Calculated properties

At the PBEsol level, LaMg6In2 (P4/mmm) shows a bulk modulus K of 45 GPa.

At the r2SCAN level, TaNiAs (P63/mmc) shows a bulk modulus K of 207 GPa.

According to PET-OMat-S (machine-learned potential), Mg3Sc4Zr (P4/mmm) has a bulk modulus K of 51 GPa.

At the SevenNet-l3i5 (machine-learned potential) level, Ga2AlPAs2 (P3m1) shows a bulk modulus K of 67 GPa.